Computed values

| compound | symmetry | theory | constant-volume specific heat (Cv, 298 K) [J/(g K)] |
|---|---|---|---|
| rhombohedral Ba$_4$PtO$_6$ (barium platinum oxide) | No. 167 | r²SCAN | 0.283 |
| trigonal Ca$_{10}$(O$_2$)(PO$_4$)$_6$ | No. 147 | r²SCAN | 0.725 |
| tetragonal La$_2$Pd$_2$O$_5$ (lanthanum palladium oxide) | No. 84 | r²SCAN | 0.321 |
| AgCuCdSiS4 | I-4 | r²SCAN | 0.403 |
| Bi2FeO(SeO3)2Cl3 | P21/m | r2SCAN+U+rVV10 | 0.363 |
| monoclinic Mg$_2$MnSc$_2$S$_6$ (magnesium manganese scandium sulfide) | No. 12 | r²SCAN | 0.644 |
| tetragonal CaMnFeF$_6$ (calcium manganese iron fluoride) | No. 102 | r2SCAN+U | 0.741 |
| tetragonal MgCdZn$_2$S$_4$ (magnesium cadmium zinc sulfide) | No. 121 | r²SCAN | 0.455 |
| Rb2MnCrS4 | Fddd | r2SCAN+rVV10 | 0.448 |
| rhombohedral Rb$_4$PbBr$_6$ (rubidium lead bromide) | No. 167 | r2SCAN+rVV10 | 0.264 |
| CrPS4 | P-1 | r2SCAN+rVV10 | 0.596 |
| orthorhombic CaLu$_2$O$_4$ (calcium lutetium oxide) | No. 63 | r²SCAN | 0.316 |
| tetragonal intermetallic Ti$_2$Pd$_2$GaBi | No. 122 | r²SCAN | 0.240 |
| cubic ordered ZnTe$_{0.75}$Se$_{0.25}$ | No. 215 | r2SCAN+rVV10 | 0.265 |
| trigonal Li$_2$SrSiO$_4$ | No. 152 | r²SCAN | 0.718 |
| monoclinic Ag1 Ba1 Bi1 S3 | #11 | r2SCAN+rVV10 | 0.260 |
| CoTi(PO4)2 | P-1 | r2SCAN+U | 0.653 |
| Ag2CdSiS4 | I-42m | r²SCAN | 0.369 |
| monoclinic BaBiO(BO$_3$) | No. 12 | r²SCAN | 0.304 |
| Cs3FeBr5 | I4/mcm | r2SCAN+U+rVV10 | 0.258 |
| tetragonal Sr$_2$CuO$_2$I$_2$ | No. 139 | r2SCAN+rVV10 | 0.305 |
| triclinic Fe$_2$InSnO$_6$ (iron indium tin oxide) | No. 1 | r2SCAN+U | 0.443 |
| scheelite-type NaIO$_4$ | No. 88 | r²SCAN | 0.542 |
| tetragonal AgZn$_2$AlO$_4$ (silver zinc aluminum oxide) | No. 121 | r²SCAN | 0.468 |
| tetragonal RbBa$_4$Sb$_3$O | No. 140 | r2SCAN+rVV10 | 0.214 |
| Na3YBr6 | P21/c | r2SCAN+rVV10 | 0.380 |
| orthorhombic NiMnO$_2$(OH) | No. 36 | r2SCAN+U | 0.601 |
| monoclinic Tb(OH)$_2$Cl | No. 11 | r2SCAN+rVV10 | 0.438 |
| monoclinic CaGe$_2$NbO$_7$ | No. 5 | r²SCAN | 0.521 |
| hexagonal Tl$_3$PO$_4$ | No. 173 | r²SCAN | 0.220 |
| CaY4S7 | Cm | r²SCAN | 0.444 |
| rhombohedral Zn(NO$_3$)$_2$ | No. 148 | r²SCAN | 0.729 |